Calculated properties

With r2SCAN+rVV10, we obtain for monoclinic PtY<sub>4</sub>Te<sub>2</sub>S [P2/m, #10] a CIELAB lightness of 57, an a* value of 1, a yellowness (b*) of -4 and a C*<sub>ab</sub> of 4.
With DFT-r2SCAN, we obtain for tetragonal Bi<sub>2</sub>AuPd<sub>9</sub> [P4/mmm, #123] a CIELAB lightness of 85, an a* value of -1, a yellowness (b*) of 3 and a C*<sub>ab</sub> of 3.
With DFT-r2SCAN, we obtain for MgZr4Ru5 [P4/mmm] a CIELAB lightness of 74, an a* value of 2, a yellowness (b*) of -3 and a C*<sub>ab</sub> of 4.
Calculations on Zr3Rh4 [R-3] with DFT-r2SCAN yield a CIELAB lightness of 77, an a* value of 0.00, a yellowness (b*) of 2 and a C*<sub>ab</sub> of 2.
With DFT-r2SCAN, we obtain for rhombohedral Pt<sub>3</sub>Zr<sub>2</sub>Mg<sub>2</sub> [R3m, #160] a CIELAB lightness of 76, an a* value of -1, a yellowness (b*) of 3 and a C*<sub>ab</sub> of 3.
With DFT-r2SCAN, we obtain for monoclinic Al<sub>8</sub>Pd<sub>3</sub>Ca<sub>3</sub> [C2/m, #12] a CIELAB lightness of 82, an a* value of -1, a yellowness (b*) of 5 and a C*<sub>ab</sub> of 5.
Calculations on monoclinic Cu<sub>5</sub>Te<sub>2</sub>S<sub>2</sub> [C2/m, #12] with DFT-r2SCAN yield a CIELAB lightness of 63, an a* value of 2, a yellowness (b*) of 8 and a C*<sub>ab</sub> of 8.
With DFT-r2SCAN, we obtain for tetragonal ordered NiPdSn<sub>0.5</sub>Si<sub>0.5</sub> [P4mm, #99] a CIELAB lightness of 78, an a* value of -1, a yellowness (b*) of 5 and a C*<sub>ab</sub> of 5.
With DFT-r2SCAN, we obtain for tetragonal GdB<sub>2</sub>C<sub>2</sub> [P4/mbm, #127] a CIELAB lightness of 58, an a* value of 8, a yellowness (b*) of 5 and a C*<sub>ab</sub> of 9.
Calculations on YbRhIn4 [Pmma] with DFT-r2SCAN yield a CIELAB lightness of 83, an a* value of -1, a yellowness (b*) of 2 and a C*<sub>ab</sub> of 2.
With DFT-r2SCAN, we obtain for orthorhombic Ta<sub>5</sub>Ge [Cmmm, #65] a CIELAB lightness of 80, an a* value of 1, a yellowness (b*) of 6 and a C*<sub>ab</sub> of 6.
With DFT-r2SCAN, we obtain for orthorhombic Pd<sub>5</sub>Ca<sub>6</sub> [Immm, #71] a CIELAB lightness of 84, an a* value of -1, a yellowness (b*) of 15 and a C*<sub>ab</sub> of 15.